DFT results

Li2KInCl6 [R-3] by DFT-r2SCAN (remark: doubtful) => hole mass (harmonic mean over directions) 1.714 m_e
RuAg4 [R-3m] by PBEsol+SOC => net moment 0.2 μB/atom
CsNa2CuO2 [I4/mmm] by GAM => elastic constant C33 51.98 GPa, elastic constant C44 3.65 GPa, Poisson's ratio (Hill average) 0.371
lithium tetraselenophosphate (Li3PSe4) [P-43m] by DFT (LDA) => energy of formation -0.7 eV/atom